Simulation summary

We ran r2SCAN meta-GGA on a neutral Se vacancy (site 3 of 3) in Pb8Se3Te5 (Pmm2) (32-atom cell) and found that its average nearest-neighbor outward relaxation at the defect site is -0.022 Å and its largest displacement of a host atom is 0.513 Å.

When a (010)-oriented surface of K2PbSSe (P2_1/m) (10.8 Å slab) is calculated with r2SCAN+rVV10, the ionization energy is 4.16 eV.